Simulation summary

bilayer of BiTeBr (Te-Bi-Br from the bottom) on BiTeBr (Br-Bi-Te from the bottom) sliding from AcB CaB to AcB AbC stacking, sites labeled bottom to top, uppercase for anions and lowercase for cations by DFT (LDA) (remark: not checked against measurements) -> energy of a shear domain wall (Frenkel-Kontorova model) 0.629 eV/nm, energy of a tensile domain wall (Frenkel-Kontorova model) 1.041 eV/nm, width of a tensile domain wall (Frenkel-Kontorova model) 3.69 nm
WSSe (Se-W-S upward) sliding atop WSSe (S-W-Se upward) from AbA BcB to AbA CaC stacking, biaxial strain ε = +4%, site order: bottom to top, uppercase = anion by DFT (LDA) (remark: not checked against measurements) -> energy of a shear domain wall (Frenkel-Kontorova model) 0.967 eV/nm, energy of a tensile domain wall (Frenkel-Kontorova model) 1.531 eV/nm, width of a tensile domain wall (Frenkel-Kontorova model) 5.46 nm